Calculated properties

## InO(OH) (indium oxide hydroxide) in Pmn2_1, gap: HSE06, wavelength: 589, thickness: 500
r²SCAN with independent particles and HSE06's gap, at long wavelengths results
n(0) (IPA): 1.88
long-wavelength birefringence in the independent-particle approximation: 0.016

## Li12Fe4SbO32H4P7 in P1, gap: own, wavelength: 589, thickness: 500
r²SCAN+U with independent particles and r²SCAN+U's gap, at long wavelengths results
n(0) (IPA): 1.72
long-wavelength birefringence in the independent-particle approximation: 0.067

## In2SiS3 in P-1, gap: G0W0, wavelength: 589, thickness: 500
r²SCAN with independent particles and G0W0's gap, at long wavelengths results
n(0) (IPA): 2.71
long-wavelength birefringence in the independent-particle approximation: 0.208

## InLiSi2O6 clinopyroxene, gap: HSE06, wavelength: 589, thickness: 500
r²SCAN with independent particles and HSE06's gap, at long wavelengths results
n(0) (IPA): 1.66
long-wavelength birefringence in the independent-particle approximation: 0.021

## NiMg3O4 in Pm-3m, gap: HSE06, wavelength: 589, thickness: 500
r²SCAN+U with independent particles and HSE06's gap, at long wavelengths results
n(0) (IPA): 1.82
long-wavelength birefringence in the independent-particle approximation: 0.000

## BiO(CH4N2)(CH4PO3N2)(CH5PO3N2)2(OH)2 in P1, gap: HSE06, wavelength: 589, thickness: 500
r²SCAN with independent particles and HSE06's gap, at long wavelengths results
n(0) (IPA): 1.69
long-wavelength birefringence in the independent-particle approximation: 0.221

## YKSiS4 in P2_1, gap: HSE06, wavelength: 589, thickness: 500
r²SCAN with independent particles and HSE06's gap, at long wavelengths results
n(0) (IPA): 2.12
long-wavelength birefringence in the independent-particle approximation: 0.083

## Cu2SiS3 in Cmc2_1, gap: HSE06, wavelength: 589, thickness: 500
r²SCAN with independent particles and HSE06's gap, at long wavelengths results
n(0) (IPA): 2.65
long-wavelength birefringence in the independent-particle approximation: 0.081

## InZnPS in R3m, gap: HSE06, wavelength: 589, thickness: 500
r²SCAN with independent particles and HSE06's gap, at long wavelengths results
n(0) (IPA): 2.64
long-wavelength birefringence in the independent-particle approximation: 0.031

## TaBaRbS4 in Pnma, gap: HSE06, wavelength: 589, thickness: 500
r²SCAN with independent particles and HSE06's gap, at long wavelengths results
n(0) (IPA): 2.16
long-wavelength birefringence in the independent-particle approximation: 0.017

## Be2Si2AsP3 in C2, gap: HSE06, wavelength: 589, thickness: 500
r²SCAN with independent particles and HSE06's gap, at long wavelengths results
n(0) (IPA): 2.95
long-wavelength birefringence in the independent-particle approximation: 0.023

## Al2MoO6 in P42/mnm, gap: HSE06, wavelength: 589, thickness: 500
r²SCAN with independent particles and HSE06's gap, at long wavelengths results
n(0) (IPA): 2.31
long-wavelength birefringence in the independent-particle approximation: 0.142